Formula	Symmetry	Functional	Density of states N(E) averaged over approximately EF ± 0.2 eV [states/eV per atom]
Bi2Te3-type In₂Te₃	R3̄m, rhombohedral	r2SCAN+D3(BJ)	0.225